Calculated properties

CV2 [P-3m1], point defect Se_C, 1/9 substitution
functional: DFT (PBEsol)
DOS near E_F (about ±0.4 eV): 0.683 states/eV per atom

Y6Ga2O [Fm-3m]
functional: r2SCAN+rVV10
DOS near E_F (about ±0.4 eV): 0.875 states/eV per atom

Hf2RuSi2 [C2/m]
functional: vdW-DF3-opt2
DOS near E_F (about ±0.4 eV): 0.493 states/eV per atom

ordered Ta1.6Nb0.4C [P-1], neutral point defect Vac_Ta (site 2 of 4), 30-site supercell
functional: r2SCAN+SOC
DOS near E_F (about ±0.4 eV): 0.371 states/eV per atom